At the DD-PBE0 on HSE06 geometries level, a La<sub>Hf</sub>-F<sub>O</sub> pair in ordered Hf<sub>0.5</sub>Zr<sub>0.5</sub>O<sub>2</sub> [Pc] (polar orthorhombic phase, Hf and Zr in alternate (001) planes, charge -1, spin 1/2, on the O site with 1 Hf and 2 Zr at a mean 2.11 Å, about C1 symmetry, nucleus: Hf with 7 O at 2.05 to 2.25 Å, 3.21 Å from the atom with the most spin) shows a net spin within the atom's Voronoi cell of 0.102 electrons.
At the ωB97X-D3(BJ) level, the gas-phase abstraction RuF5 + CH3 → RuF4 + CH3F shows an activation entropy at 298 K and 1 bar (from separated reactants, quintet path) of -136.4 J/(mol K) and a zero-point contribution to the activation enthalpy (from separated reactants, quintet path) of 14.0 kJ/mol.
According to r2SCAN+rVV10 on rev-vdW-DF2 geometries, an ordered monolayer of the thiol C11H25NS (R-SH → RS* + H*, R = 11-aminoundecyl, H* on a surface anion) on bare rutile SnO2(110) (2.33 molecules per nm², 1 per cell) (remark: this kind of calculation missed its lab check; sensitive to the slab's thickness; such changes were mostly too negative) has a ΔWF upon coating (vacuum-level offset, band bending not included) of -1.83 eV.
According to HSE06 on r2SCAN geometries, an O atom (bonded to 1 In and 3 Ga; 3.38 Å from the defect) at an O vacancy (charge 0; the missing O was bonded to 3 In and 1 Ga; nearest metals In at 1.7 Å, Ga at 2.1 Å, In at 2.3 Å, In at 2.4 Å and Ga at 3.0 Å) in amorphous indium gallium oxide with an atomic In:Ga ratio of 1:2 (remark: such values missed their lab check; a learned potential made the glass) has a ¹⁷O QCC (C_Q) of 1.96 MHz.
At the binary-encounter-Bethe (BEB) theory on G0W0 levels//ωB97X-D3(BJ) level, gaseous CH2(SiMe3)2 (name: bis(trimethylsilyl)methane) (remark: not checked against measurements) shows an electron-impact ionisation rate coefficient for Maxwellian electrons at kT = 2 eV of 6.1e-16 m³/s, an electron-impact ionisation rate coefficient for Maxwellian electrons at kT = 3 eV of 5.6e-15 m³/s, an electron-impact ionisation rate coefficient for Maxwellian electrons at kT = 5 eV of 3.9e-14 m³/s and an electron-impact ionisation rate coefficient for Maxwellian electrons at kT = 10 eV of 2.1e-13 m³/s.
At the DFT-HSE06 level, C on Si's site near the interface of nitrided SiO2 on the polar faces of 4H-SiC (0.9 Å into the amorphous SiO2 from interface 2, the C face, (000-1), of 4H-SiC against nitrided SiO2, at a site bonded to 1 C + 3 O) (remark: one site in one model; its depth differs with its charge) shows a spin-only total magnetic moment of the supercell, charge state -2 of 0.00 μ_B, a d(C–O), shortest bond of the C atom, q = -2 of 1.198 Å and an IAO charge of the C atom, charge state -2 of 0.24 e.
According to DFT-r2SCAN, an ordered alloy with P on 1 of 8 N sites in AlN [P63mc] (wurtzite structure, neutral Al8N7P cell of symmetry P3m1) (remark: good to about 1 Å³) has a (V<sub>alloy</sub> − V<sub>host</sub>) per P atom of 16.0 Å³.
At the r2SCAN+rVV10 level, the reaction Mg-O + NH3 → Mg-NH2 + H-O of one molecule with one Mg-O bond in amorphous CaMgSi<sub>2</sub>O<sub>6</sub> network (at one 1.97 Å bond picked for a low product, with the attacked Mg bonded to 4 O, and the leaving O to 1 Si and 2 Mg at angles of 112° and 125° to the bond, in the product) (remark: a learned potential made the glass; other bonds change too; the attacked bond doesn't fully break) shows a Bader charge on Mg at the site of attack of 1.69 e, an AIM charge on the departing oxygen atom of -1.52 e, a Bader charge of the molecule-derived N of -1.60 e and a transferred-H Bader charge of 0.66 e.
At the r2SCAN+rVV10//rev-vdW-DF2 level, the reaction HCl* → Cl* + H* on Si-terminated TaSi2(10-12) precovered with 9.2 Cl per nm² (1.53 nm² cell) (remark: the same calculation in rev-vdW-DF2 missed its lab check on clean surfaces' barriers; the layer has a lower arrangement that the search missed; the surface itself rearranges; the layer rearranges into a higher form than its reference, and a lower one may exist; may include a further rebuilding of the surface; the layer is metastable) shows an apparent activation energy relative to the gas-phase reactant of 1.02 eV and a ΔE<sub>a</sub>,app (covered − clean), with gas-phase reference states of 1.18 eV.
At the G0W0@ωB97X-D3(BJ)//ωB97X-D3(BJ) level, gaseous Mo(allyl)(CO) (name: (allyl)(carbonyl)molybdenum) (remark: not checked against measurements; a ground state's spin is unsure) shows an ionization energy of occupied level 1, counted from the highest, degenerate levels grouped of 6.6 eV, an ionization energy of occupied level 2, counted from the highest, degenerate levels grouped of 7.1 eV, an ionization energy of occupied level 3, counted from the highest, degenerate levels grouped of 7.3 eV, an ionization energy of occupied level 4, counted from the highest, degenerate levels grouped of 7.6 eV, an ionization energy of occupied level 5, counted from the highest, degenerate levels grouped of 9.1 eV and an ionization energy of occupied level 6, counted from the highest, degenerate levels grouped of 10.7 eV.
According to DFT (LDA), a bilayer of H-WSTe (S-W-Te from the bottom) in AbA CbC stacking (stacking listed bottom to top, anions in uppercase) (remark: not checked against measurements) has a relative energy with respect to AbA BaB stacking of 41.95 meV per unit cell, a distance from the top atomic plane of the lower layer to the bottom atomic plane of the upper layer of 3.289 Å, a dipole potential step (upper vacuum relative to lower vacuum) of 2440.5 mV, a rigid-layer shear mode frequency of 9.1 cm-1 and an ω<sub>LBM</sub> (rigid layers) of 22.2 cm-1.
According to DFT (LDA), a sliding vdW homobilayer of GaS (0° twist, initial stacking AbbA BccB, final stacking AbbA CaaC) (under 1 GPa of vertical compressive stress, atomic planes lettered upward, capitals mark anions) (remark: not checked against measurements) has a fixed lattice constant (a = a<sub>monolayer</sub>) of 3.532 Å, a change in electrostatic potential difference across the slab (vacuum above minus vacuum below) of 65.1 mV, a magnitude of ΔP_2D/2 on switching (out-of-plane dipole per unit area) of 0.288 pC/m, an interlayer slip barrier of 21.92 meV per unit cell, a sliding barrier per area ΔE/A of 2.028 meV/Å² and a τ<sub>max</sub> for interlayer sliding of 504 MPa.
At the PBEsol on HSE06 geometries level, a N<sub>Ge</sub>-C<sub>Ge</sub> pair in Ge-I (at the measured lattice, charge 0, spin 1/2, about C3v symmetry, nucleus: Ge with 4 Ge at 2.45 Å, 7.51 Å from the atom with the most spin, mean of 3 alike) (remark: the isotropic part lacks core polarization) shows an isotropic ⁷³Ge hyperfine constant of -1.31 MHz and a b(⁷³Ge) (hyperfine tensor with A∥ = a + 2b) of -0.48 MHz.
According to rev-vdW-DF2 on r2SCAN+rVV10 geometries, the reaction Si-O + HCl → Si-Cl + H-O of one molecule with one Si-O bond in bond-switching model of amorphous SiO<sub>2</sub> at normal density (average of 3 typical bonds) (remark: barely checked against measurements; the glass is a bond-switching model; probably about 0.2 eV too low, to judge by coupled cluster on molecules; at some sites the attacked bond doesn't fully break) has a TS energy (relative to the isolated molecule and bare glass) of 1.82 eV and an E<sub>TS</sub> − E(lowest state of the molecule beside the bond) of 1.76 eV.
At the PBEsol on rescaled r2SCAN geometries level, an extra Cl atom in amorphous W64B20N16 (mean over cells, most stable site half filled in equilibrium with ideal Cl2 gas) (remark: not checked against measurements; a most stable site has a host atom moved to another place, and a lower one may have been missed; a learned potential made the glass) shows a log₁₀ P (gas pressure P in bar) at 25 °C of 30.6, a log₁₀ P (gas pressure P in bar) at 100 °C of 26.3 and a log₁₀ P (gas pressure P in bar) at 400 °C of 18.7.
According to HSE06 + one-dimensional multiphonon theory, Mn on Hf's site in HfSiO4 [I41/amd] (net spin 4 μB at charge -1 and 5 μB at charge -2) (remark: other routes probably dominate; depends on where the coupling is taken; such values missed their lab check badly, and real capture can be far faster) has a direct NMP hole capture cross section, 300 K, charge state -2 of 7.6e-23 cm², a direct NMP hole capture cross section, 150 K, charge state -2 of 2.8e-23 cm², a direct NMP hole capture cross section, 450 K, charge state -2 of 3.5e-22 cm², a C<sub>p</sub> (300 K, direct multiphonon capture, defect charge q = -2 before capture) of 4.7e-16 cm³/s and an activation energy of the hole capture cross section near 300 K for charge state -2 of 0.07 eV.
At the r2SCAN+rVV10 level, (Mg_Zn, V_O) defect pair at the 180° domain wall parallel to (21-30) in hexagonal wurtzite ZnO (IDB* domain wall, kink-to-kink distance 2½ cells, step carried by the kinks already present, charge 0, two-site defect at (0.333, 0.667, 0) and (-0.333, 0.333, 0) of the nonpolar parent unit cell, planar defect density of 1 per 89 Å² of wall) (remark: not checked against measurements) shows a maximum cumulative energy rise as the domain wall passes the defect, easier direction of 0.659 eV, an overall energy barrier for the domain wall to pass the defect, harder direction of 0.659 eV and a domain-wall motion barrier without the defect, for the same wall area of 0.491 eV.
At the RPBE//rev-vdW-DF2 level, the conversion of adsorbed CH<sub>3</sub>OH to adsorbed CH<sub>3</sub>O plus adsorbed hydrogen on Ru(10-15) covered beforehand by 1.2 DMBD per nm² (1.69 nm² cell, dmbd: 2,3-dimethylbutadiene) (remark: not checked against measurements) shows a Δ<sub>r</sub>E for separately adsorbed species of -0.89 eV.
According to r2SCAN on r2SCAN+rVV10 geometries, a Si atom (in SiH2; bonded to 2 H, and to 2 O of the surface) of reacted SiH2I2 (split into SiH2 (on O) and 2 × I (on Ga)) on bare (010)-oriented β-Ga<sub>2</sub>O<sub>3</sub> surface (surface coverage 0.73 nm⁻²) (remark: the surface is metastable, as it has a lower form; other products may be lower) has a ground-state Bader charge of Si of 2.92 e, a Bader charge on Si in the core-hole state, including the charge of the hole of 2.50 e and a Bader electron gain ΔN of the adsorbate in response to core ionization (overestimates the transferred charge) of 0.47.
At the B2GP-PLYP-D3(BJ)//ωB97X-D3(BJ) level, the gas-phase dissociative ionization e⁻ + Ni(OH)(hfac) → Ni(OH) + hfac⁺ (rearranged) + 2 e⁻ (hfac: hexafluoroacetylacetonato) (remark: not checked against measurements; spin-contaminated; an electronic state is unsure) shows a 0 K thermochemical threshold energy of 14.91 eV.
According to DFT-r2SCAN, cubic Ni-Al compound NiAl [Pm-3m] (under [221] uniaxial tensile stress) (remark: past the first instability in r2SCAN) has a transverse strain ε_[1-10] under an applied tensile strain of 25% of -0.3 %.
According to DFT-r2SCAN, a Si<sub>Al</sub>-N<sub>O</sub> pair in rhombohedral perovskite LaAlO<sub>3</sub> (charge +4, C1 symmetry, local vibrational mode: the 4th highest of 5 found about its light atoms) has an angle of the mode eigenvector to the crystallographic c axis at the defect's nitrogen atom of 18 deg.
According to rev-vdW-DF2, the band of the antisymmetric Si-O stretch of O bonded to Ga and Si (mixed with the Ga-O stretch of O bonded to Ga and Si; one mode per cell) at the reacting site after the step O-H* + O-SiH2(NHtBu)* → (O)2SiH2* + tBuNH2 (earlier: SiH2(NHtBu)2 binds at O-H and loses NHtBu as tBuNH2) on amorphous InGaZnO<sub>4</sub> with 6.9 OH/nm² (simulation cell of 1.2 nm²) (remark: not checked against measurements; one small patch, and a learned potential made the glass; the product may have lower forms) has an IR intensity per cell from the dynamic dipole normal to the surface of 0.0 km/mol.
According to PBE0-D3(BJ)//ωB97X-D3(BJ), the gas-phase dissociation CoCp(thf) → CoCp + THF (thf: tetrahydrofuran) (remark: not checked against measurements) has a bond dissociation energy at 0 K of 1.04 eV.
At the r2SCAN on HSE06 geometries level, a Si<sub>B</sub>-O<sub>N</sub> pair in hexagonal BN (measured cell parameters, net charge +1, electron spin 1/2, defect symmetry close to Cs) shows a summed spin population Σρ(B) of 0.08 electrons, a summed spin population Σρ(N) of 0.27 electrons, a summed spin population Σρ(O) of 0.07 electrons and a summed spin population Σρ(Si) of 0.58 electrons.
According to DD-RSH-CAM, Ir<sub>Pb</sub> in tetragonal PbTiO<sub>3</sub> [P4mm] has an emission bandwidth at 300 K for electron capture by a center of charge 0 of 0.65 eV.
At the ωB97X-D3(BJ) level, the gas-phase protolysis GeH4 + HN(CH3)2 → GeH3N(CH3)2 + H2 shows a distance between the Ge and H atoms of the reacting bond in the first reactant of 1.53 Å, a Ge-H Mayer BO (reacting bond, reactant 1) of 0.96, a q(Ge) (Hirshfeld, reactant 1) of 0.24 e, a separation between the H and N atoms of the second reactant's reacting bond of 1.01 Å and a Mayer bond index for the H-N bond that reacts in the second reactant of 0.98.
According to rev-vdW-DF2, the surface reaction HCOOH* → HCO* + OH* on Mo(321) precovered with 1.2 PhEt/nm² (1.67 nm² cell, PhEt: ethylbenzene) (remark: this method missed its lab check on clean surfaces' barriers; the clean surface's cell may differ in width) has a ΔE<sub>a</sub>,app (covered − clean), with gas-phase reference states of -0.05 eV.
At the DFT-HSE06 level, the H-decorated V_O near the interface between Al<sub>2</sub>O<sub>3</sub> and Al<sub>0.25</sub>Ga<sub>0.75</sub>N(0001) (0.8 Å into amorphous Al<sub>2</sub>O<sub>3</sub> from interface 1 (Ga face, (0001), of Al<sub>0.25</sub>Ga<sub>0.75</sub>N)) (remark: one site in one model; a nearby site is lower; a lower state of another sort isn't counted; a lower structure may be missing; not checked against measurements) shows an energy gained by binding H, relative to interstitial H 4.8 Å into a-Al<sub>2</sub>O<sub>3</sub>, for E<sub>F</sub> at the centre of the Al<sub>0.25</sub>Ga<sub>0.75</sub>N gap of -0.21 eV.
According to G0W0@ωB97X-D3(BJ)//ωB97X-D3(BJ), gaseous CH3CCl3 (name: 1,1,1-trichloroethane) has an ionization energy of occupied level 1, counted from the highest, degenerate levels grouped of 11.3 eV, an ionization energy of occupied level 2, counted from the highest, degenerate levels grouped of 11.8 eV, an ionization energy of occupied level 3, counted from the highest, degenerate levels grouped of 12.7 eV, an ionization energy of occupied level 4, counted from the highest, degenerate levels grouped of 14.5 eV, an ionization energy of occupied level 5, counted from the highest, degenerate levels grouped of 15.9 eV and an ionization energy of occupied level 6, counted from the highest, degenerate levels grouped of 16.7 eV.
According to harmonic transition-state theory on r2SCAN+rVV10//rev-vdW-DF2, cyclo[C(CC)CHCHCHCH]* → cyclo[C(CC)CCHCHCH]* + H* on Al/Ru-terminated RuAl(110) (remark: the same calculation in rev-vdW-DF2 missed its lab check on barriers; the slab's lower magnetic state isn't used) has a log10(k<sub>f</sub>/s⁻¹) at 200 °C of 9.4, a log10(k<sub>f</sub>/s⁻¹) at 300 °C of 10.0, a log10(k<sub>f</sub>/s⁻¹) at 400 °C of 10.5 and a log10 of the reverse rate coefficient in s⁻¹ per surface site at 300 °C, for unit coverages of the reacting species of 7.6.
At the DFT-r2SCAN level, an O atom (neighbours In at 2.09 Å (which has 4 O), In at 2.11 Å (6 O), In at 2.29 Å (5 O), In at 2.49 Å (7 O); 2.86 Å from the defect) at an O vacancy holding two H (charge 0; as two H on metals; the missing O was bonded to 2 In and 2 Ga; nearest metals In at 1.9 Å, Ga at 2.1 Å, In at 2.1 Å, Ga at 2.9 Å and Ga at 3.4 Å) in amorphous In-Ga oxide (In:Ga = 2:1) (remark: such values missed their lab check; a learned potential made the glass; includes a lasting rearrangement of the glass) shows a ¹⁷O QCC (C_Q) of 2.07 MHz and an EFG asymmetry parameter η of 0.11.